gaseous RuCl(CO)3⁺, singlet, cation of: tricarbonylchlororuthenium; ωB97X-D3(BJ); E<sub>ZPE</sub> 0.747 eV; lowest harmonic vibrational frequency 58 cm⁻¹; highest harmonic vibrational frequency 2301 cm⁻¹
bare TiN(100), reaction Si(nPr)(OMe)3 → C6H15O3Si* + H* (by C-H scission, with the H going to the surface's N; Si(nPr)(OMe)3 = trimethoxy(propyl)silane), 1.16 nm² cell; optB88-vdW//r²SCAN+rVV10 (remark: r2SCAN+rVV10 missed its lab check on barriers; crowded by its periodic images); activation energy E<sub>a</sub> referenced to the adsorbed state 1.52 eV; ΔE‡ relative to the separated reactants -0.61 eV
amorphous-phase InGaZnO<sub>4</sub>, Ga atom (neighbours O at 1.88, 1.89, 2.08 and 2.22 Å; H at 1.54 Å; nearest metal Zn at 2.90 Å; 1.54 Å from the defect) at interstitial H (charge -1; as H on metal; nearest metals Ga at 1.5 Å, Zn at 2.3 Å, Ga at 2.5 Å, Ga at 2.9 Å and Zn at 3.0 Å); HSE06 ΔSCF on r²SCAN geometries (remark: not checked against measurements; a learned potential made the glass; the structure isn't a minimum in HSE06; usually not the lowest form at this charge; without the cell's charged background, about 0.2 eV higher per unit of positive charge); XPS chemical shift ΔE<sub>b</sub> of the Ga 2p level relative to its mean in the defect-free film -0.23 eV
AlB2-type scandium diboride, r2SCAN structure; HSE06 hybrid DFT; v<sub>F</sub> (Fermi-surface average) 7.81 ×10⁵ m/s
InAl<sub>7</sub>N<sub>8</sub> (No. 8), Cr substituting for Al, an ordered alloy, on the 4b site with 4 N neighbours at a mean 1.89 Å; HSE06 hybrid DFT; shortest Cr–N bond length, q = +2 1.77 Å; magnitude of the Cr displacement from its lattice site for defect charge +2 0.01 Å; shortest Cr–N bond length, q = +1 1.83 Å; magnitude of the Cr displacement from its lattice site for defect charge +1 0.03 Å; shortest Cr–N bond length, q = 0 1.92 Å; magnitude of the Cr displacement from its lattice site for defect charge 0 0.05 Å
non-crystalline In–Ga–Zn oxide with [In]:[Ga]:[Zn] = 3:1:2, In atom (neighbours O at 2.08, 2.10, 2.13, 2.21, 2.35 and 2.56 Å; nearest metal Zn at 3.08 Å; 3.9 Å from the defect) at interstitial H (charge 0; as H on metal; nearest metals Zn at 1.7 Å, Zn at 1.9 Å, Zn at 2.7 Å, In at 3.0 Å and Zn at 3.1 Å); HSE06 on r²SCAN geometries (remark: a learned potential made the glass; the structure isn't a minimum in HSE06; this form is never the stable one in HSE06); l = 0 component of the spin population in the atom's PAW augmentation sphere 0.002 electrons; p spin population ρ<sub>p</sub> inside the atom's PAW sphere 0.004 electrons; d component of the site-projected spin magnetisation (PAW sphere) 0.002 electrons
gas-phase ion-pair formation e⁻ + TiCpF3 → TiCpF2⁺ + F⁻ + e⁻; r²SCAN-D4//ωB97X-D3(BJ) (remark: not checked against measurements); 0 K thermochemical threshold energy 9.85 eV
beta-trisilicon tetranitride, Nb substituting for Si, net spin 2 μB at charge -1 and 1 μB at charge -2; HSE06 hybrid DFT (remark: such energies were too low in their lab check); vertical photoionization energy for electron emission from charge state -2 1.86 eV; classical (Franck-Condon) emission energy for radiative hole capture at charge -2 3.91 eV
monoclinic HfO2 (P21/c), Bi on Hf's site, net spin 1 μB at charge 0 and 0 μB at charge -1; HISS (remark: one charge is never the lowest (negative U); the host also self-traps holes; such barriers missed their lab check, and real ones can be far lower); ΔE<sub>b</sub> for hole capture, q = -1 (classical, from potential energy curves along the configuration coordinate) 0.65 eV; Marcus activation energy for hole capture by the defect in charge state -1 0.46 eV
gaseous Pd(O2CH)2, name: bis(formato)palladium; ωB97M-V//ωB97X-D3(BJ) (remark: not checked against measurements); IE_v 10.26 eV; IP_ad 10.16 eV; EA_v 1.30 eV; adiabatic electron affinity (EA_a) 2.60 eV
RhAl (CsCl prototype), Σ5 (310)[001] symmetric tilt GB, Ta on Rh site, one solute atom per 0.84 nm²; r2SCAN meta-GGA (remark: not checked against measurements); solute binding energy at the most stable site relative to a substitutional site in bulk RhAl, negative if bound -1.99 eV
two-atom system of uncharged Cs and Ir in free space, lowest electronic state found, relative to the separate atoms; scalar-relativistic CCSD(T) (remark: not checked against measurements; lacks spin-orbit coupling, which matters here); interaction potential at an internuclear distance of 2 Å 0.895 eV; interaction potential at an internuclear distance of 2.2 Å -0.819 eV; interaction potential at an internuclear distance of 2.4 Å -1.454 eV
O<sub>2</sub> adsorbed on an α-cristobalite SiO<sub>2</sub>(101) slab carrying 4.9 Si-CH<sub>3</sub> per nm², coverage 0.61 per nm², intact; r²SCAN+rVV10 (remark: at best metastable, as a reacted form is lower in r2SCAN+rVV10); minimum non-bonding separation of adsorbate O from surface H 2.69 Å; largest-magnitude change in O-O bond length on adsorption (signed) 0.001 Å
an O vacancy near the interface of SiO2 on Si0.75Ge0.25(001) strained to Si, 0.1 Å into the amorphous SiO2 from interface 1, total charge 0, reaction: Si-Si + H2O → Si-OH + H-Si; HISS (remark: one path at one site in one model; not checked against measurements); ΔE<sub>IS</sub> vs. neutral site + H<sub>2</sub>O(g) 0.26 eV; apparent reaction barrier measured from the isolated neutral site and gaseous H<sub>2</sub>O 1.90 eV; FS energy referenced to the separated reactants, neutral site and gas-phase H<sub>2</sub>O -1.08 eV
Si-terminated TaSi<sub>2</sub>(10-12) with one Si atom in the surface plane replaced by Ag; r²SCAN+rVV10 on rescaled rev-vdW-DF2 geometries (remark: the same calculation in rev-vdW-DF2 missed its lab check on pure metals); substitution energy E<sub>sub</sub> (Ag on the Si site, elemental solid reference states) 1.79 eV; segregation energy relative to the equivalent site 4.2 Å below the surface (negative if this site is favored) -0.73 eV
Si-N cleavage reaction in the SiN_x wet etch by aqueous H<sub>3</sub>PO<sub>4</sub> (model cluster Si(OH)<sub>3</sub>-NH<sub>2</sub>), 4 further explicit waters, etchant at 1 mol/L, associative path; r²SCAN-D4/SMD//B3LYP-D4 (remark: this method missed its lab check); Gibbs free energy of the reactant complex relative to the separated reactants at 25 °C -20.5 kJ/mol; G(TS1) − G(separated reactants) for Si–O formation at 25 °C -8.0 kJ/mol; ΔG of the adduct intermediate with respect to the separate reactants at 25 °C -34.4 kJ/mol; Gibbs energy at 25 °C of the second transition state, where the silicon–nitrogen bond breaks, referenced to infinitely separated reactants -12.9 kJ/mol; Gibbs free energy of the product complex relative to the separated reactants at 25 °C -77.4 kJ/mol